{"formula": "gamma-Ge3N4", "sg": "Fd-3m", "xc": "DFT (PBE)", "mass per unit volume [g/cm3]": 6.318, "mean nearest-neighbor separation [Å]": 1.948, "cell length a [Å]": 8.320, "smallest separation between any germanium atom and another atom [Å]": 1.922, "experiment": "density = 6.57 g/cm³ (γ, spinel), a = 8.213 Å (γ, spinel)"}